DFT results

DFT-PBEsol gives LuSc3O6 (space group R-3) a shear modulus (Hill average) of 80.64 GPa, a Young's modulus (Hill average) of 204.6 GPa, an elastic constant C11 of 317.0 GPa, an elastic constant C12 of 121.2 GPa and an elastic constant C13 of 73.26 GPa.
DFT-PBEsol predicts that GaAlSb2 (space group R3m) has a shear modulus (Hill average) of 27.72 GPa, a Young's modulus (Hill average) of 70.29 GPa, an elastic constant C11 of 90.21 GPa, an elastic constant C12 of 31.76 GPa, an elastic constant C13 of 27.23 GPa and an elastic constant C33 of 101.5 GPa.
MACE-MPA-0 (machine-learned potential) gives MnCuPt8 (space group P4/m) (remark: not the ground state) a shear modulus (Hill average) of 65.95 GPa, a Young's modulus (Hill average) of 180.0 GPa, a highest zone-centre vibration of the computed cell of 186.4 cm⁻¹, an energy of mixing from CuPt4 and MnPt4 in the I4/m structure of 4.839 meV/atom, a Poisson's ratio (Hill average) of 0.365 and a longitudinal speed of sound in a polycrystal of 4.104 km/s.
MACE-MPA-0 (machine-learned potential) gives the lanthanum aluminum silicide La2AlSi (space group Amm2, No. 38) a shear modulus (Hill average) of 24.78 GPa, a Young's modulus (Hill average) of 63.51 GPa, a Poisson's ratio (Hill average) of 0.281, a longitudinal speed of sound in a polycrystal of 3.986 km/s, a transverse speed of sound in a polycrystal of 2.198 km/s and an elastic Debye temperature of 243.3 K.